We ran r2SCAN+rVV10 shifted to the HSE06 gap on Sr3Ge2P4 (P21/c) and found that its RI (long-wavelength limit) is 2.97, its electronic contribution to the dielectric constant is 8.82, its refractive index at 589 nm is 3.78, its optical birefringence (λ → ∞) is 0.152, its birefringence Δn at 589 nm is 0.392 and its lowest photon energy with direct absorption coefficient α_dir ≥ 1 μm⁻¹ is 1.93 eV.
We ran r2SCAN+rVV10 shifted to the HSE06 gap on Ag2GeTeS2 (Imm2) and found that its RI (long-wavelength limit) is 2.90, its electronic contribution to the dielectric constant is 8.42, its refractive index at 589 nm is 3.25, its optical birefringence (λ → ∞) is 0.256, its birefringence Δn at 589 nm is 0.572 and its lowest photon energy with direct absorption coefficient α_dir ≥ 1 μm⁻¹ is 1.03 eV.
We ran r2SCAN+rVV10 shifted to the HSE06 gap on C10H9ClN4OS (P-1, No. 2) and found that its RI (long-wavelength limit) is 1.87, its electronic contribution to the dielectric constant is 3.50, its refractive index at 589 nm is 1.94, its optical birefringence (λ → ∞) is 0.315, its birefringence Δn at 589 nm is 0.373 and its νd is 17.
We ran r2SCAN+U shifted to the HSE06 gap on BaGd2NiO5 (Immm, No. 71) and found that its RI (long-wavelength limit) is 2.06, its electronic contribution to the dielectric constant is 4.26, its refractive index at 589 nm is 2.11, its optical birefringence (λ → ∞) is 0.039, its birefringence Δn at 589 nm is 0.044 and its νd is 33.